{"compound": "α-silicon nitride", "space_group": "P31c, #159", "system": "interstitial Mn", "method": "DD-RSH-CAM", "remark": "a lower state may be missing; less sure for a partly filled d or f shell; this method missed its lab check", "(+2/+1) thermodynamic transition level above the valence band edge [eV]": 4.90, "(+2/+1) thermodynamic transition level below the conduction band edge [eV]": 2.35, "(+1/-1) thermodynamic transition level above the valence band edge [eV]": 5.67, "(+1/-1) thermodynamic transition level below the conduction band edge [eV]": 1.58}